First-principles data

[r2SCAN meta-GGA] CoCu4In7 in Cmm2: E_f = 0.08 eV/atom
[DFT-LDA] arsenic pentachloride in P6_3/mmc: E_f = -0.62 eV/atom
[SCAN+rVV10] Hf4Ir3Pt4RhZn4 in P-43m: E_f = -0.89 eV/atom
[r2SCAN meta-GGA] Cu2NiTa in Pmmn: E_f = -0.05 eV/atom
[SevenNet-0 (machine-learned potential)] Li2NbS4V in P-6m2: E_f = -1.20 eV/atom
[DFT (PBEsol)] YSiGe in P63/mmc: E_f = -0.57 eV/atom
[DFT-LDA] NbWGe2Si2 in C2/m (remark: doubtful: it includes the strain energy of another functional's geometry): E_f = -0.34 eV/atom
[HSE06 hybrid DFT] MnCo2Ni in I-4m2 (remark: doubtful: it includes the strain energy of another functional's geometry): E_f = 0.03 eV/atom
[WC] stannite-type copper cobalt tin sulfide (remark: not the ground state; doubtful: it includes the strain energy of another functional's geometry): E_f = -0.35 eV/atom
[DFT (PBEsol)] As4HfPd4Zr2 in Pm: E_f = -0.88 eV/atom
[optB88-vdW] Zr2Ti2Ag in Cmmm (remark: doubtful: it includes the strain energy of another functional's geometry): E_f = 0.00 eV/atom
[PET-OMAD-S+D3(BJ) (machine-learned potential)] Br2GeI in C2/m: E_f = -0.73 eV/atom
[r2SCAN meta-GGA] Cu2Rh2Zn in R-3m: E_f = 0.00 eV/atom
[DFT (PBEsol)] half-Heusler HfPbPt: E_f = -0.68 eV/atom
[revTPSS] C24H14N2O2Te2 in P2_1/c (remark: doubtful: it includes the strain energy of another functional's geometry): E_f = 0.01 eV/atom
[HSE06 hybrid DFT] FeMn6Pt2 in C2/m (remark: not the ground state; doubtful: it includes the strain energy of another functional's geometry): E_f = -0.19 eV/atom
[OFR2] Mg3Ni4Sr2Zn3 in P6/mmm: E_f = -0.11 eV/atom
[HSE06 hybrid DFT] AsSc4Se3Te in P1, atomic ordering with P1 symmetry (remark: doubtful: it includes the strain energy of another functional's geometry): E_f = -1.67 eV/atom
[optB88-vdW] Al2Cu2IrMo in Fmm2: E_f = -0.09 eV/atom
[r2SCAN+D3(BJ)] AsCa in Fm-3m (remark: doubtful: it includes the strain energy of another functional's geometry): E_f = -0.92 eV/atom
[PET-OMat-S (machine-learned potential)] BaP2Zr in P4/nmm: E_f = -1.14 eV/atom
[SevenNet-l3i5 (machine-learned potential)] Hf2Mo9Ti in Immm: E_f = -0.11 eV/atom
[HSE06 hybrid DFT] AuAlSe2 in I-42d (remark: doubtful: it includes the strain energy of another functional's geometry): E_f = -0.60 eV/atom
[HSE06 hybrid DFT] Nb2Os3Sn2 in R3m: E_f = -0.29 eV/atom